First-principles data

Calculations on Sc2MgGeO5 [P3m1, #156] with r²SCAN+rVV10 yield an electron effective mass of 1.32 mₑ. Calculations on Zn3Ga3Si2TaO14 [P321, #150] (using the Zn3Al3Si2TaO14 cell parameters) with PBEsol yield a theoretical direct gap Eg,dir of 3.128 eV.